formula, space group, system, functional, remark, result
HfNb5Pd2, Immm, +2% biaxial strain in the (100) plane, OFR2, -, DOS within ~0.2 eV of E_F 1.069 states/eV per atom; ΔE vs. the undeformed cell 4.633 meV per atom; half-trace of the in-plane stress tensor (compression negative) 2.416 GPa
Hg2SbPO4I2, #6, -, r²SCAN+D3(BJ), doubtful, harmonic mean of the directional hole effective masses 1.213 m₀
Zr-Ti-Ru compound ZrTiRu, #107, -, SOGGA, -, cell volume per atom 16.5 Å3/atom
Al3B2P3As2, #160, -, DFT-HSE06, -, calculated band gap E_g 1.18 eV
Sn5PbS2Se4, C2/m, -, DFT-PBEsol, -, "Voigt–Reuss–Hill shear modulus 30.82 GPa; Hill Young's modulus E_H 78.07 GPa; frequency of the highest optical mode at Γ in the computed cell 191.6 cm-1; ν_VRH 0.267; speed of sound (longitudinal, polycrystalline) 3.905 km/s; polycrystalline shear wave velocity 2.202 km/s"
Pb4SnSe2Te3, #160, "(0001) biaxial strain, ε = -3%", DFT-HSE06, doubtful: the gap is so narrow that the bands may be crossed or inverted, calculated minimum direct energy gap 0.628 eV
cobalt aluminum germanide (CoAlGe), #129, "(110) biaxial strain, ε = -1%", DFT-PBEsol, without LO-TO splitting, highest optical phonon frequency at Γ 377 cm-1
C2GeSi, #156, -, DFT-r2SCAN, -, cell volume per atom 12.5 Å3/atom
Ba2ScAsS3O3, Fmm2, -, SevenNet-0 (machine-learned potential), doubtful: the cell and its end members may not have kept one structure, Ba2ScAsO6–Ba2ScAsS6 mixing energy (Fm-3m endmembers as reference) 125.1 meV per atom
CrSi2, P4/mmm, -, SCAN, not the ground state, DOS within ~0.2 eV of E_F 0.243 states/eV per atom; average Fermi velocity 5.382 10⁵ m/s; DOS spin polarization near E_F -65.01 %; maximum spin magnetic moment on a single atom 1.816 Bohr magnetons
Co2AgAl, P3m1, +2% uniaxial strain along [1-100], DFT-r2SCAN, -, lattice constant a 2.746 Å; cell length c 8.394 Å; crystal density 7.761 g/cm3; mean nearest-neighbor separation 2.509 Å; minimum first-shell distance around Ag 2.690 Å; maximum distance from Ag to its first-shell neighbors 2.798 Å
TaCo2Cu, P4/mmm, -, EAM (force field), doubtful: it relaxed to a cell whose proportions differ from the given one's by over 8%, lowest ω_opt(Γ) (< 0 if imaginary) 145.3 cm-1